DFT results

formula	case	theory	remark	result
amorphous Ta2O5 with 4.7 OH/nm²	reaction [C4H12NSi]* + Ru(tmm)(CO)3 → [C4H12NSi]Ru(tmm)(CO)2* + CO (Ru(tmm)(CO)3 = tricarbonyl(trimethylenemethane)ruthenium) at a full inhibitor layer of bis(dimethylamino)dimethylsilane (bound by SiMe2(NMe2)2 + H* → SiC4H12N* + C2H7N; 3.1 per nm²), 10 Pa gas pressure, 1.27 nm² cell	transition-state theory on rev-vdW-DF2//r²SCAN+rVV10	not checked against measurements; an unconfirmed saddle; one patch of a glass that a learned potential made; the slab has a lower form; with estimated vibrations	log10(net TOF / s⁻¹) at 150 °C, without competing reactions -18.5; log10(net TOF / s⁻¹) at 250 °C, without competing reactions -15.1; log10(net TOF / s⁻¹) at 350 °C, without competing reactions -12.8
amorphous GaZnO_x (Ga/Zn = 1/1)	Zn atom (bonded to 4 O at 1.88 to 2.13 Å), non-defective cell, melt-quench realization 1	LAK on r²SCAN geometries	such values missed their lab check; a learned potential made the glass	nuclear quadrupole coupling constant C_Q of ⁶⁷Zn 25.9 MHz
amorphous Al2O3 with 7.2 F per nm²	reaction Al* + 3 F* + SiH4(g) → Al vacancy + AlHF2(g) + SiH3F(g) at a top Al atom (originally bonded to 2 O and 2 F), 1.11 nm² cell	HSE06-D3(BJ)//r²SCAN+rVV10	r2SCAN+rVV10 missed its lab check on which materials etch; one patch of a glass that a learned potential made; the surface is metastable, as it has a lower form	overall ΔE per removed atom 3.66 eV
amorphous HfO2 with 6.7 OH/nm²	reaction O-H* + MoO2Cl2 → O-MoO2Cl* + HCl at a full inhibitor layer of aniline (bound by aniline + OH* → C6H6N* + H2O; 4.2 per nm²), supercell area of 1.19 nm²	HSE06-D3(BJ)//r²SCAN+rVV10	not checked against measurements; one patch of a glass that a learned potential made	overall energy change of reaction from isolated reactants to isolated products 0.14 eV
Pca2₁ ZrO2 with 6.25% Y on cation sites, compensated by vacancies on 1.56% of O sites	(001) film with ε_xx = ε_yy = -3% in the film plane, one Zr30Y2O63 SQS supercell, all polar units switched together via the tetragonal phase	r²SCAN	the same calculation in r2SCAN+rVV10 missed its lab check; real films switch at far lower fields	intrinsic coercive field from max. dE/dP along the path, forward switching 7.6 MV/cm; E_c (intrinsic, max. path slope, backward) 6.3 MV/cm
wurtzite Al0.67Sc0.33N(0001) film sandwiched between two Al(111) electrodes under short-circuit boundary conditions	abrupt-interface single-domain slab with 8 cation planes, minority cations forming ordered zigzag chains, film lattice imposed in plane on fcc Al, polarization directed toward higher plane numbers	r²SCAN+rVV10	not checked against measurements; an electrode reconstructed	out-of-plane polar off-centering of cations relative to anions in cation plane 7 0.50 angstrom; out-of-plane polar off-centering of cations relative to anions in cation plane 8 0.55 angstrom
fcc Rh Σ27 (1 -4 1)/(-11 -4 5) asymmetric grain boundary (θ = 35.4°) with interstitial C	stability rank 92 (of 129 sites, from the most stable down) by ML interatomic potential, 1.09 solute atoms per nm² of area	r²SCAN	not checked against measurements	ΔE_seg (reference: solute at its most stable site in bulk Rh, negative = favourable) 0.19 eV
a-SiO2 (4.1 Si-CH3/nm²)	surface Si atom (bonded to 4 O; 2.2 Å below the adsorbate-free surface's top heavy atom) beside reacted hexafluorobutadiene (split into C5H3F5 (with CH3 from the slab, with no bond to the surface) and F (on Si)), θ = 0.69 nm⁻²	PBEsol ΔSCF on r²SCAN+rVV10 geometries	its lab check passed, but had no case like this; one small patch, and a learned potential made the glass; other products may be lower	E_B(Si 2p3/2) (adsorbate-free surface E_vac = 0, calibrated to one experimental line) 107.95 eV; silicon 2p3/2 core-electron binding energy shift (ΔCEBE) from the same level in the substrate 0.12 eV